compound & case & functional & remark & result \\
\hline
reactant complex of the gas-phase protolysis Cu(iPr-amd) + HI → CuI + HiPr-amd & singlet; HiPr-amd: N,N'-diisopropylacetamidine, iPr-amd: N,N'-diisopropylacetamidinate & PW6B95-D3(BJ)//ωB97X-D3(BJ) & not checked against measurements & enthalpy at 298 K with respect to the infinitely separated reactants -96.5 kJ mol⁻¹ \\
niobium-doped 2H-WS$_2$ (P63/mmc) at a doping level of 7.7×10²⁰ atoms/cm³ (4.17% W-site substitution) & neutral dopants periodically arranged in the layered bulk, cell fixed to the undoped r2SCAN+rVV10 one, spin-orbit interaction omitted & LAK on r2SCAN+rVV10 geometries & the same calculation in HSE06 missed its lab check & calculated band-gap change ΔE$_g$ for jellium hole doping of the pure host to the same carrier concentration 0.003 eV; optical mass of the pristine host at the same hole density with compensating jellium 0.777 m0; unscreened plasma energy of the undoped host at the same hole concentration with a jellium background 1.17 eV \\
AlSb & Na interstitial defect (Na$_{\mathrm{i}}$) & r2SCAN+rVV10 with HSE06 band edges + a hydrogenic model with r2SCAN's band mass & a lower state may be missing; spin-orbit coupling matters here, and is left out & ε(+/0) − E$_v$ 1.72 eV; donor ionization energy (+/0) 0.03 eV \\
Si-terminated IrSi(011) slab (axes b < a < c) carrying adsorbed H$_2$O & - & optB88-vdW//rev-vdW-DF2 & the same calculation in rev-vdW-DF2 missed its lab check on binding energies & ΔG of adsorption at 200 °C and a pressure of 10 Pa, harmonic adsorbate model 0.44 eV; ΔG of adsorption at 300 °C and a pressure of 10 Pa, harmonic adsorbate model 0.66 eV; ΔG of adsorption at 400 °C and a pressure of 10 Pa, harmonic adsorbate model 0.88 eV \\
wurtzite Ga0.75Sc0.25N with Gd on 12.5% of the cation sites & stress-free, one quasi-random Ga30Sc12Gd6N48 cell, single domain & r2SCAN & the same calculation in r2SCAN+rVV10 missed its lab check & 33 component of the piezoelectric strain tensor d 17.6 pm/V; 31 component of the piezoelectric strain tensor d -6.9 pm/V; 15 component of the piezoelectric strain tensor d -3.3 pm/V; effective piezoelectric coefficient d33,f of a clamped film along c 9.73 pm/V \\
H2S adsorbed on fluorinated monoclinic ZrO2(-111), with 18.0 F per nm² & coverage 0.75 per nm², intact & rev-vdW-DF2//r2SCAN+rVV10 & not checked against measurements; the surface is metastable, as it has a lower form; a bond of the surface opens & binding energy to the surface (negative if bound) -0.54 eV \\
In-Ga-Zn oxide (amorphous, 10:1:1 metal atomic ratio) & O atom (neighbours In at 2.08 Å (which has 4 O), Zn at 2.09 Å (5 O), In at 2.11 Å (5 O), In at 2.52 Å (6 O)), pristine structure from quench run 3 & r2SCAN & not checked against measurements; a learned potential made the glass & initial-state contribution to the O 1s binding energy shift from the average over O atoms in the defect-free film 0.17 eV \\
OH/NH-covered β-Si$_3$N$_4$(0001), with 6.0 OH nm⁻² and 6.0 NH nm⁻² & reaction O-H* + Ru(dmpd)2 → O-Ru(dmpd)* + Hdmpd (Ru(dmpd)2 = bis(2,4-dimethylpentadienyl)ruthenium), at a gas pressure of 10 Pa, in a 1.50 nm² simulation cell & transition-state theory on r2SCAN+rVV10 & this method missed its lab check on sticking probabilities; a lower path may exist; the saddle may be that of another motion; the slab has a lower form & lg(r$_{net}$ / s⁻¹) per site, competing pathways excluded, T = 150 °C -5.4; lg(r$_{net}$ / s⁻¹) per site, competing pathways excluded, T = 250 °C -3.5; lg(r$_{net}$ / s⁻¹) per site, competing pathways excluded, T = 350 °C -2.9; lg(r$_{net}$ / s⁻¹) per site, competing pathways excluded, T = 450 °C -2.6 \\